DFT results

At the DFT-r2SCAN level, Ir2Cu (space group P-3m1, #164) shows a D_calc of 18.38 g/cc, a ΔE vs. competing phases of 63 meV/atom, a cohesive energy per atom of 5.98 eV/atom and a DOS at the Fermi level of 0.69 per eV per atom.

At the DFT-r2SCAN level, YRhGa3Ge (space group Cmcm, #63) shows a D_calc of 7.35 g/cc, a ΔE vs. competing phases of 74 meV/atom, a cohesive energy per atom of 4.30 eV/atom and a DOS at the Fermi level of 0.26 per eV per atom.

According to DFT-r2SCAN, CaPt3O6 (space group Cmmm, #65) has a D_calc of 10.08 g/cc, a ΔE vs. competing phases of -37 meV/atom and a cohesive energy per atom of 4.86 eV/atom.

At the r2SCAN+rVV10 level, InSbSe (space group P-3m1, #164) shows a D_calc of 5.54 g/cc, a ΔE vs. competing phases of 27 meV/atom and a cohesive energy per atom of 3.12 eV/atom.

At the DFT-r2SCAN level, Ba2SrUO6 (space group Fm-3m, #225) shows a D_calc of 6.53 g/cc, a ΔE vs. competing phases of 74 meV/atom and a cohesive energy per atom of 6.11 eV/atom.

According to r2SCAN+rVV10, Y2GeAs (space group Cmcm, #63) has a D_calc of 5.71 g/cc, a ΔE vs. competing phases of 20 meV/atom, a cohesive energy per atom of 5.35 eV/atom and a DOS at the Fermi level of 0.31 per eV per atom.

According to r2SCAN+D4, PtRhTe3 (space group R-3m, #166) has a D_calc of 9.56 g/cc, a ΔE vs. competing phases of 35 meV/atom and a DOS at the Fermi level of 0.52 per eV per atom.

At the r2SCAN+rVV10 level, RbLiBeTe2 (space group I-4m2, #119) shows a D_calc of 4.39 g/cc, a ΔE vs. competing phases of 26 meV/atom and a cohesive energy per atom of 3.18 eV/atom.

According to DFT-r2SCAN, LaAgOTe (space group P4/nmm, #129) has a D_calc of 7.24 g/cc, a ΔE vs. competing phases of -9 meV/atom and a cohesive energy per atom of 5.09 eV/atom.

At the DFT-r2SCAN level, RbO3 (rubidium ozonide) (space group P2_1/c, #14) shows a D_calc of 3.13 g/cc, a ΔE vs. competing phases of 44 meV/atom and a cohesive energy per atom of 2.98 eV/atom.

At the r2SCAN+D4 level, TaSe (space group R-3m) shows a D_calc of 10.13 g/cc, a ΔE vs. competing phases of 61 meV/atom and a DOS at the Fermi level of 0.34 per eV per atom.

At the DFT-r2SCAN level, SrInIO6 (space group P-31c, #163) shows a D_calc of 5.33 g/cc, a ΔE vs. competing phases of -49 meV/atom and a cohesive energy per atom of 4.04 eV/atom.

At the r2SCAN+rVV10 level, AgHg2InTe4 (space group I-42m, #121) shows a D_calc of 6.91 g/cc, a ΔE vs. competing phases of 1 meV/atom and a cohesive energy per atom of 2.41 eV/atom.

At the DFT-r2SCAN level, BeB2 (beryllium diboride) (space group Cmcm, #63) shows a D_calc of 2.21 g/cc, a ΔE vs. competing phases of -37 meV/atom, a cohesive energy per atom of 5.50 eV/atom and a DOS at the Fermi level of 0.08 per eV per atom. As measured, BeB2 (phase not stated) has a density of 2.42 g/cm³ (pycnometry).

According to DFT-r2SCAN, Ag2MgGeO4 (space group Pc, #7) has a D_calc of 5.67 g/cc, a ΔE vs. competing phases of 39 meV/atom and a cohesive energy per atom of 4.32 eV/atom.

According to DFT-r2SCAN, CdZnS2 (space group P-4m2, #115) has a D_calc of 4.50 g/cc, a ΔE vs. competing phases of 20 meV/atom and a cohesive energy per atom of 2.99 eV/atom.

At the r2SCAN+rVV10 level, Cu2ZnSiTe2S2 (space group C2, #5) shows a D_calc of 5.19 g/cc and a cohesive energy per atom of 3.64 eV/atom.

According to DFT-r2SCAN, Sc3Cu2Ga (space group P-3m1, #164) has a D_calc of 5.23 g/cc, a ΔE vs. competing phases of 7 meV/atom, a cohesive energy per atom of 4.20 eV/atom and a DOS at the Fermi level of 0.73 per eV per atom.

According to r2SCAN+rVV10, Pd4Pt4Sn (space group I4/mmm, #139) has a D_calc of 16.00 g/cc, a ΔE vs. competing phases of -3 meV/atom, a cohesive energy per atom of 5.34 eV/atom and a DOS at the Fermi level of 1.00 per eV per atom.

At the DFT-r2SCAN level, Y2HfN3 (space group P-3m1) shows a D_calc of 8.22 g/cc, a ΔE vs. competing phases of 9 meV/atom, a cohesive energy per atom of 6.80 eV/atom and a DOS at the Fermi level of 0.18 per eV per atom.

At the DFT-r2SCAN level, Zr4SiC2 (space group Cmcm, #63) shows a D_calc of 6.11 g/cc, a ΔE vs. competing phases of 58 meV/atom, a cohesive energy per atom of 6.99 eV/atom and a DOS at the Fermi level of 0.44 per eV per atom.

At the DFT-r2SCAN level, Y4Ga4O11 (space group P1) shows a D_calc of 6.06 g/cc, a ΔE vs. competing phases of 144 meV/atom and a cohesive energy per atom of 5.96 eV/atom.

At the r2SCAN+rVV10 level, Y2SnSb (space group Cmcm, #63) shows a D_calc of 6.10 g/cc, a ΔE vs. competing phases of 14 meV/atom, a cohesive energy per atom of 4.87 eV/atom and a DOS at the Fermi level of 0.35 per eV per atom.

According to DFT-r2SCAN, Li2PtGa (space group F-43m) has a D_calc of 8.51 g/cc, a ΔE vs. competing phases of -46 meV/atom, a cohesive energy per atom of 3.61 eV/atom and a DOS at the Fermi level of 0.33 per eV per atom.

At the r2SCAN+rVV10 level, CsSmTe2 (space group P6_3/mmc, #194) shows a D_calc of 5.55 g/cc and a ΔE vs. competing phases of -85 meV/atom.

At the DFT-r2SCAN level, Pd5Al6 (space group Immm) shows a D_calc of 7.02 g/cc, a ΔE vs. competing phases of 43 meV/atom, a cohesive energy per atom of 4.65 eV/atom and a DOS at the Fermi level of 0.30 per eV per atom.

According to DFT-r2SCAN, SmV2O6(IO3) (space group Pbcm, #57) has a D_calc of 4.84 g/cc and a ΔE vs. competing phases of 6 meV/atom.

At the r2SCAN+rVV10 level, TlNdTe4 (space group P4/nbm, #125) shows a D_calc of 6.96 g/cc and a ΔE vs. competing phases of 14 meV/atom.

At the DFT-r2SCAN level, ZrGe2O6 (space group P-31m) shows a D_calc of 5.85 g/cc, a ΔE vs. competing phases of 32 meV/atom and a cohesive energy per atom of 5.80 eV/atom.

At the DFT-r2SCAN level, CsGdCdSe3 (space group Cmcm) shows a D_calc of 5.44 g/cc, a ΔE vs. competing phases of -11 meV/atom and a cohesive energy per atom of 3.82 eV/atom. In experiments on it, the density is 5.621 g/cm³ (orthorhombic, 153 K, calculated from X-ray cell).

According to DFT-r2SCAN, L12 YPd3 has a D_calc of 9.85 g/cc, a ΔE vs. competing phases of -109 meV/atom, a cohesive energy per atom of 4.99 eV/atom and a DOS at the Fermi level of 0.31 per eV per atom.

According to r2SCAN+rVV10, Ba3Bi5 (space group Fdd2) has a D_calc of 7.80 g/cc, a ΔE vs. competing phases of 1 meV/atom, a cohesive energy per atom of 3.31 eV/atom and a DOS at the Fermi level of 0.40 per eV per atom.